AlGaInO6Sc (No. 146)
functional: MACE-MPA-0+D3(BJ) (machine-learned potential)
enthalpy of mixing ΔH_mix from the R3 end members In2GaAlO6 and Sc2GaAlO6: 6.396 meV per atom